{"formula": "InGaZnO4 (amorphous, quench rate = 3 K/ps)", "case": "Zn atom (bonded to 3 O; to 4 O without the defect; 3.18 Å from the defect) at interstitial H (charge -1; as a hydroxyl; nearest metals In at 2.5 Å, In at 2.5 Å, In at 2.7 Å, Zn at 2.8 Å and Zn at 2.8 Å)", "xc": "HSE06 on r2SCAN geometries", "remark": "such values missed their lab check; a learned potential made the glass; it may ionize in a larger cell; metals trap two of the electrons, and in HSE06 such forms are almost never as stable as charge +1; includes a lasting rearrangement of the glass", "⁶⁷Zn quadrupolar coupling constant C_Q [MHz]": 47.9}